DFT-PBEsol run on GaInNa2H4 in Amm2 finished: formation energy = -0.09 eV per atom
DFT-HSE06 run on ZnCuNiLu in R3m finished: formation energy = -0.30 eV per atom
BLYP run on ZrHf3N4 in Pmmm finished: formation energy = -1.69 eV per atom
rVV10 run on Hf2Br5Cl in Amm2 finished: formation energy = -1.61 eV per atom